DFT results

Ca4Ni4Si3Ge (space group R3), +4.5% biaxial strain in the (0001) plane, other dimensions held by SevenNet-0 (machine-learned potential) -> strain energy Es 32.90 meV per atom, ⟨σ∥⟩ (tension positive) 5.461 GPa
rhombohedral MgCdSn2O6 (space group R3) by DFT (PBEsol) -> enthalpy of formation -1.83 eV per atom
tetragonal CuFeBi (space group P4/nmm), uniaxially strained by +1.6% along [001], zero transverse strain by PBEsol+SOC -> computed band gap 0.00 eV
trigonal MgZn5S4Se2 (space group P3m1), pressurized to 1 GPa by evGW0@PBEsol -> computed band gap 2.94 eV